DFT results

We ran DFT-LDA on rhombohedral Al$_5$AsSb$_4$ (space group R3m) (under uniaxial strain of +3% in the [1$\bar{1}$00] direction, other dimensions fixed) and found that its E(ε) − E(0) is 7.663 meV/atom and its uniaxial stress (+ tensile, − compressive) is 2.979 GPa.